Simulation summary

CCSD(T)//ωB97X-D3(BJ) predicts that the gas-phase dissociative ionization e⁻ + GaMe(NHMe) → Ga(NHMe) + CH3⁺ + 2 e⁻ (remark: not checked against measurements) has a thermodynamic threshold energy at 0 K of 10.92 eV. rev-vdW-DF2 predicts that the reaction (Cp)* → cyclo[CCHCHCHCH]* + H* on N-terminated ε-TaN(10-11) (remark: this method missed its lab check) has an energy barrier for the surface reaction from the adsorbed initial state of 0.79 eV. RPBE gives the Σ33 (714)[11-2] symmetric tilt grain boundary in fcc Ir (remark: the same calculation in r2SCAN missed its lab check) a GB energy of 1.731 J m⁻². r2SCAN+rVV10 predicts that free-standing h-BN monolayer with one hexagonal ring removed and its 6 rim atoms each terminated with one H, plus one Ti adatom (at its adsorption site) has a net Bader charge of Ti of 0.42 e, a Hirshfeld moment on Ti of 3.21 Bohr magnetons, a total magnetization of 4 Bohr magnetons, a distance of closest approach between Ti and B atoms of 2.40 Å and a distance of closest approach between Ti and N atoms of 2.46 Å. r2SCAN meta-GGA predicts that a Zn atom (bonded to 4 O; 2.57 Å from the defect) at interstitial H (charge -1; as a hydroxyl; nearest metals Zn at 2.3 Å, Zn at 2.5 Å, Zn at 2.6 Å, In at 2.7 Å and Ga at 3.3 Å) in amorphous InGaZnO4 (remark: such values missed their lab check; a learned potential made the glass; it may ionize in a larger cell; metals trap two of the electrons, and in HSE06 such forms are almost never as stable as charge +1) has a ⁶⁷Zn quadrupole coupling constant (C_Q) of -18.0 MHz and an EFG tensor asymmetry of 0.87. harmonic transition-state theory on rev-vdW-DF2 predicts that SiCl₂CH₃* → CH₃* + SiCl₂* over the Si-terminated (011) facet of PtSi (b < a < c) (remark: this method missed its lab check on barriers) has a log10(kf/s⁻¹) at 200 °C of -1.6, a log10(kf/s⁻¹) at 300 °C of 0.9, a log10(kf/s⁻¹) at 400 °C of 2.6 and a base-10 logarithm of the per-site reverse rate constant in s⁻¹ at 300 °C and unit coverages of -1.5. scalar-relativistic r2SCAN predicts that a two-atom system of uncharged Ti and Sr in free space (lowest of the calculated electronic states) has a highest occupied molecular orbital energy at a separation of 0.6 Å of -4.11 eV, a highest occupied molecular orbital energy at a separation of 0.7 Å of -4.19 eV, a highest occupied molecular orbital energy at a separation of 0.8 Å of -4.40 eV, a highest occupied molecular orbital energy at a separation of 0.9 Å of -4.68 eV, a highest occupied molecular orbital energy at a separation of 1 Å of -4.40 eV and a highest occupied molecular orbital energy at a separation of 1.1 Å of -4.20 eV. r2SCAN meta-GGA predicts that Ge on C's site next to a vacancy of C in C [Fd-3m] (in its lowest form at each charge) has a defect relaxation volume in charge state -1 at EF = E_VBM of 5.4 Å3, a V_rel (q = -1, EF = CBM) of 4.6 Å3, a minimum dE_f/dε over defect orientations for biaxial tensile strain in the (001) plane, q = -1, EF at the VBM of -308 meV/%, a (dE_f/dε_∥)_max over orientations, (001) biaxial strain, tension positive, q = -1, EF = E_VBM of -255 meV/%, a strain derivative of the defect formation energy for uniaxial stress along [110] (tensile strain positive), charge state -1, EF at the VBM, minimum over defect orientations of -324 meV/% and an upper limit over orientations of the formation energy vs. tensile strain slope, uniaxial stress along [110], charge -1, Fermi energy at the valence band edge of 21 meV/%.